DFT results

Q: What does DFT (LDA) give for polar orthorhombic HfO2 (space group 29) with a cation-site Ti fraction of 25% (cell relaxed to zero stress, single Hf24Ti8O64 SQS, all units switched together via the tetragonal structure) (remark: the same calculation in r2SCAN+rVV10 missed its lab check; the tetragonal structure is no minimum here, so the path may pass by others; real films switch at far lower fields)?
A: The ideal coercive field from the steepest point of the switching energy profile, forward is 15.4 MV/cm and the backward-switching intrinsic Ec, from the steepest gradient of the energy–polarization path is 13.1 MV/cm.

Q: What does r2SCAN+rVV10 give for the polar Pca2₁ phase of HfO2 with 3.12 cat.% Mg and compensating vacancies on 1.56% of O sites ((111) epitaxial film, biaxial strain of +2%, alloy modelled by one Hf31MgO63 SQS, spatially uniform switching via a tetragonal structure) (remark: this method missed its lab check; the tetragonal structure is distorted; real films switch at far lower fields)?
A: The ideal coercive field from the steepest point of the switching energy profile, forward is 13.6 MV/cm and the backward-switching intrinsic Ec, from the steepest gradient of the energy–polarization path is 10.0 MV/cm.

Q: What does DFT (LDA) give for the polar Pca2₁ phase of Hf0.5Zr0.5O2 with 3.12 cat.% Ca and compensating vacancies on 1.56% of O sites (ε = 0% (biaxial), (111) film, Zr16Hf15CaO63 SQS supercell, uniform P reversal, spacer and polar layers trading places) (remark: the same calculation in r2SCAN+rVV10 missed its lab check; real films switch at far lower fields)?
A: The ideal coercive field from the steepest point of the switching energy profile, forward is 9.6 MV/cm and the backward-switching intrinsic Ec, from the steepest gradient of the energy–polarization path is 9.7 MV/cm.

Q: What does DFT (LDA) give for Pca21-phase ZrO2 doped with 3.12% Al and 3.12% Y (cation-site basis) and containing 1.56% compensating O vacancies (O-site basis) (cell relaxed to zero stress, single Zr30AlYO63 SQS, all units switched together via the tetragonal structure) (remark: the same calculation in r2SCAN+rVV10 missed its lab check; real films switch at far lower fields)?
A: The ideal coercive field from the steepest point of the switching energy profile, forward is 9.3 MV/cm and the backward-switching intrinsic Ec, from the steepest gradient of the energy–polarization path is 9.1 MV/cm.